CaH4CdO4, neutral V_H (site 2 of 2) in a sheet, 20-atom cell, from the pure elements by PBE+D3(BJ) (remark: doubtful: it includes the strain energy of another functional's geometry) -> defect formation energy 3.0 eV
wurtzite mercuric sulfide, neutral Hg_S, 36-atom cell, S-rich by LDA -> defect formation energy 3.6 eV
Cd2PCl (R3m, #160), neutral V_Cl, 28-atom cell, from the pure elements by r²SCAN+D4 -> defect formation energy 2.8 eV
Fe2Co3Cu3 (P4mm), neutral Fe-on-Cu antisite (next to 2 Co, 6 Cu and 4 Fe), 32-atom cell, from the pure elements by PBEsol -> defect formation energy -0.1 eV
Au2SnS3 (Cc, #9), neutral V_S (site 1 of 3), 36-atom cell, from the pure elements by PET-OMat-S (machine-learned potential) -> defect formation energy 1.0 eV
Al4SbPAs2 (Pm, #6), neutral V_Al (next to 3 As and 1 Sb), 32-atom cell, from the pure elements by PET-OMAD-S+D3(BJ) (machine-learned potential) -> defect formation energy 2.7 eV
Ti6Ni7Ga16 (Fm-3m, #225), neutral Ni_i, 29-atom cell, from the pure elements by LDA (remark: doubtful: it includes the strain energy of another functional's geometry) -> defect formation energy -1.1 eV
ScGe2SbTe5 (P3m1, #156), neutral Ge_Te (next to 6 Ge), 36-atom cell, from the pure elements by rev-vdW-DF2 (remark: doubtful) -> defect formation energy 1.6 eV
GeBiSbS4 (R3m, #160), neutral Bi_Ge, 28-atom cell, from the pure elements by r²SCAN+rVV10 (remark: doubtful: it includes the strain energy of another functional's geometry) -> defect formation energy -0.1 eV
high-temperature tetragonal niobium oxide phosphate, neutral O_i, 28-atom cell, from the pure elements by MACE-MPA-0 (machine-learned potential) -> defect formation energy 1.4 eV
MgY (P-6m2, #187), neutral V_Y (next to 3 Mg and 9 Y), 24-atom cell, Mg-rich by PET-OMat-S (machine-learned potential) -> defect formation energy 1.2 eV
MoSiC2 (P63mc, #186), neutral V_Si, 32-atom cell, from the pure elements by PBE -> defect formation energy 3.9 eV
Cd5HgS6 (P3m1, #156), neutral V_S (site 1 of 6), 36-atom cell, from the pure elements by PBEsol -> defect formation energy 2.8 eV
C14 HfAl2 (P63/mmc, #194), neutral V_Hf, 36-atom cell, Al-rich by PBEsol (remark: doubtful: it includes the strain energy of another functional's geometry) -> defect formation energy 1.7 eV
GeSi5 (I-4m2, #119), neutral Cu_i, 30-atom cell, Ge-rich by PBEsol -> defect formation energy 1.3 eV
NaLiNb2O6 (R3, #146), neutral V_Li, 40-atom cell, from the pure elements by PET-OMat-S (machine-learned potential) -> defect formation energy 3.9 eV
Fe3AlH (Pm-3m, #221), neutral V_H, 40-atom cell, from the pure elements by PBEsol -> defect formation energy 0.2 eV
TaNbN2 (Pmm2), neutral Ta vacancy, 32-atom cell, from the pure elements by revPBE (remark: doubtful: it includes the strain energy of another functional's geometry) -> defect formation energy 3.3 eV
GeSi5N8 (Pm, #6), neutral N_i, 28-atom cell, from the pure elements by MACE-MPA-0+D3(BJ) (machine-learned potential) -> defect formation energy 4.3 eV
TiMoS4 (P-6m2), neutral Mo vacancy, 24-atom cell, from the pure elements by MACE-MPA-0 (machine-learned potential) (remark: doubtful: it includes the strain energy of another functional's geometry) -> defect formation energy 5.1 eV
Zr3Te2S (R32, #155), neutral V_Te, 24-atom cell, from the pure elements by r²SCAN+rVV10 (remark: doubtful: the reference from which the result counts may be unsound) -> defect formation energy 4.1 eV
Ti4HgPbC2 (P-6m2, #187), neutral V_C, 32-atom cell, from the pure elements by PBEsol -> defect formation energy 3.2 eV
GeHf3O8 (C2, #5), neutral V_O (site 4 of 4), 24-atom cell, from the pure elements by PBEsol -> defect formation energy 4.2 eV
NaCl-type tin antimonide, neutral Sb_Sn, 32-atom cell, Sb-rich by r2SCAN -> defect formation energy 0.1 eV
Ca3PbF8 (P4/mmm, #123), neutral F_i, 24-atom cell, from the pure elements by PBE -> defect formation energy -0.3 eV
PbSi5C6 (P3m1), neutral Cu interstitial, 36-atom cell, from the pure elements by revPBE (remark: doubtful: it includes the strain energy of another functional's geometry) -> defect formation energy 5.2 eV
HfZr3O8 (P-42m, #111), neutral V_Zr (site 1 of 2), 24-atom cell, from the pure elements by MACE-MPA-0+D3(BJ) (machine-learned potential) -> defect formation energy 16.0 eV
epsilon-nickel nitride, neutral N_i, 24-atom cell, Ni-rich by MACE-MPA-0 (machine-learned potential) -> defect formation energy 1.4 eV
C54 titanium digermanide (Fddd, #70), neutral V_Ge, 36-atom cell, Ti-rich by PET-OMat-S (machine-learned potential) -> defect formation energy 0.8 eV
TaNbO5 (Pmm2, #25), neutral Nb_Ta, 28-atom cell, from the pure elements by PBEsol -> defect formation energy 0.7 eV
TiIrO4 (Cmmm, #65), neutral V_Ir, 24-atom cell, from the pure elements by BLYP (remark: doubtful: it includes the strain energy of another functional's geometry) -> defect formation energy 3.4 eV
FeB-type zirconium monosilicide, neutral C_i, 32-atom cell, Zr-rich by PET-OMat-S (machine-learned potential) -> defect formation energy 1.7 eV